W/o-Hf<sub>0.5</sub>Zr<sub>0.5</sub>O<sub>2</sub>/W stack in short circuit ((001)-oriented Pca2_1 film, (110)-oriented metal), t = 8 cation layers, cation-ordered, W (bcc) strained to lattice-match the film, abrupt monodomain model, P = 0 for cubic fluorite, upper interface with Al on every outermost cation site and 1/2 V_O per site, P up (toward the upper interface)
functional: PBEsol on r²SCAN+rVV10 geometries
remark: not checked against measurements
top-contact Schottky barrier for electrons minus that of the stoichiometric contact: -0.36 eV